r2SCAN+rVV10 predicts that bare InP(110) (remark: a thin slab's edges, which may be those of its other face) has a valence band maximum relative to the vacuum level of -5.41 eV and a conduction band minimum relative to the vacuum level of -4.07 eV.